First-principles data

HSE06 on r2SCAN geometries run on amorphous InGaZnO4 of low density (5.24 g/cm³), O atom (bonded to 3 In and 1 Ga; 2.62 Å from the defect) at an O vacancy holding one H (charge +1; as H on metal; the missing O was bonded to 2 In and 1 Ga; nearest metals Ga at 1.8 Å, In at 2.3 Å, In at 2.4 Å, Ga at 3.3 Å and In at 3.4 Å) (remark: such values missed their lab check; a learned potential made the glass) finished: ¹⁷O C_Q = -1.80 MHz
HSE06 on r2SCAN geometries run on amorphous indium gallium zinc oxide with an atomic ratio of In:Ga:Zn = 1:3:2, O atom (bonded to 3 Ga; 3.81 Å from the defect) at an O vacancy holding one H (charge -1; as H on metal; the missing O was bonded to 2 In, 1 Ga and 1 Zn; nearest metals In at 2.0 Å, In at 2.2 Å, Ga at 2.2 Å, Zn at 2.3 Å and Ga at 3.5 Å) (remark: such values missed their lab check; a learned potential made the glass; metals trap two of the electrons, and in HSE06 such forms are almost never as stable as charge +1) finished: ¹⁷O C_Q = 5.73 MHz
LAK on r2SCAN geometries run on amorphous indium gallium zinc oxide with an atomic ratio of In:Ga:Zn = 1:2:1, O atom (bonded to 2 In, 1 Ga and 1 Zn; 3.83 Å from the defect) at an O vacancy holding one H (charge -1; as H on metal; the missing O was bonded to 2 In and 1 Ga; nearest metals Ga at 1.6 Å, In at 1.9 Å, In at 2.3 Å, In at 3.2 Å and Zn at 3.3 Å) (remark: such values missed their lab check; a learned potential made the glass; metals trap two of the electrons, and in HSE06 such forms are almost never as stable as charge +1) finished: ¹⁷O C_Q = -3.44 MHz